compound; symmetry; theory; remark; result; experimental value
A15 Ta3Au; Pm-3n; HSE06 hybrid DFT; -; N(E) within ~0.2 eV of EF 1.091 states/eV per atom; -
Hg₃MgSe₃Te; Pmm2, no. 25; PET-OMAD-S (machine-learned potential); -; average volume per atom 29 Å³ per atom; -
potassium sodium hydride (K₂Na₃H₅); C2/m, no. 12; r2SCAN meta-GGA; -; total (electronic + ionic) dielectric constant 8; -
scandium indium gallium nitride (Sc₂InGaN₄); Cmmm, no. 65; PET-OMAD-S (machine-learned potential); without LO-TO splitting; maximum zone-center phonon frequency (no LO-TO splitting) 625 cm-1; -
Zr3CN2; P-62m; r2SCAN meta-GGA; -; (ρλ)_c 7.274 10⁻¹⁶ Ω m²; -
Ag2HgGeS2Te2; Fmm2; PET-OMat-S (machine-learned potential); -; average volume per atom 29 Å³ per atom; -
B1 lithium chloride; -; PBE0; -; theoretical lowest direct band-gap energy E_dir 8.715 eV; band gap 9.5 eV (NaCl structure, approximate value)
Cs₃SeO₄F; P4̄3m, no. 215; HLE16; doubtful; harmonic mean of the directional hole effective masses 5.037 m0; -
MgSe (magnesium selenide); Cmc2₁, no. 36; DFT-LDA; -; average volume per atom 25 Å³ per atom; -
WCr5; Cmmm; DFT-LDA; doubtful: the run may have ended in a false, metastable or unconverged electronic or spin state; net spin moment 0.0 μB/atom; -
intermetallic Ba₃SrSn₈; Pmn2₁, no. 31; r2SCAN meta-GGA; -; "isotropic aggregate VS 1.700 km s⁻¹; elastic-constant Debye temperature TD 169.7 K"; -
Mg₂SSe; R3̄m, no. 166; GGA-PBEsol; -; "wavenumber of the lowest-lying optical phonon at the Brillouin zone centre (negative if imaginary) 136.1 cm-1; Tr(κL)/3 at 300 K 5.522 W/(m·K); c-axis phonon thermal conductivity κph at T = 300 K 5.763 W/(m·K); mean phonon thermal conductivity κph at 300 K, excluding phonon-isotope scattering 5.685 W/(m·K)"; -
intermetallic HfTaInAl; P4mm, no. 99; PET-OMat-S (machine-learned potential); without LO-TO splitting; maximum zone-center phonon frequency (no LO-TO splitting) 322 cm-1; -
titanium tin selenide (TiSnSe₄); P222₁, no. 17; DFT-LDA; doubtful; harmonic mean of the directional hole effective masses 1.611 m0; -
calcium iridium arsenide (CaIrAs); P6̄m2, no. 187; SevenNet-l3i5 (machine-learned potential); -; formation energy per atom -0.7 eV/atom; -
WCs₃O₃F₃; R3, no. 146; GGA-PBEsol; -; "wavenumber of the lowest-lying optical phonon at the Brillouin zone centre (negative if imaginary) 42.45 cm-1; average electronic part of the relative permittivity 2.770; long-wavelength index of refraction (isotropic average) 1.664; birefringence (ne − no) -0.063"; -